r2SCAN gives the (0 0 1) surface plane of Mg3SSe2 in Immm (11.4-Å-thick slab) an IP of 5.24 eV. PBEsol predicts that a (100) film of Sc4SiPS2 (about 10 Å thick, with In for the outermost Sc) has a work function Φ of 4.16 eV. HISS predicts that the (110) surface of Ti3Mo2Pt in P4/mmm (4.4 Å film) has a work function Φ of 4.40 eV. HISS predicts that S replacing Te (S_Te) in Zn3HgSe3Te in P3m1 (substitution level 1/4) has a calculated max. energy gap near EF of 0.976 eV and a calculated energy separation between the highest filled and lowest empty states of 0.976 eV. BLYP predicts that AlScCu2Sr2N2 in Imma (remark: doubtful: it includes the strain energy of another functional's geometry) has a ΔEf of -0.75 eV atom⁻¹. N12 gives the (1 0 0) surface plane of Al3Ir2Ca2 in C2/m (9.4-Å-thick slab) (remark: doubtful: it includes the strain energy of another functional's geometry) an E_surf of 1.44 J m-2. SevenNet-l3i5 (machine-learned potential) predicts that TaNb3Ni4Si4 in Pm has a bulk modulus B of 206 GPa. PET-OMat-S (machine-learned potential) predicts that the (10-10) surface of Nb2CuAl3 in P63/mmc (13.3 Å film) has an E_surf of 1.91 J m-2. r2SCAN+D3(BJ) predicts that the (100) surface of Ba2YO3F in P4/nmm (6.5 Å film) has an EA of 0.87 eV. HSE06 gives Al2Ga3In3P8 in P222 a calculated max. energy gap near EF of 2.121 eV and a calculated energy separation between the highest filled and lowest empty states of 2.121 eV. HISS predicts that the (1 0 0) surface plane of RuSrPF in P4/nmm (8.0-Å-thick slab) (remark: doubtful: it includes the strain energy of another functional's geometry) has an E_surf of 1.33 J m-2. PET-OMat-S (machine-learned potential) gives a neutral Al-site vacancy (V_Al) in AlZn2Ca5 in Fmmm (32 atoms per supercell, pure elements as reference) a formation enthalpy of 0.96 eV.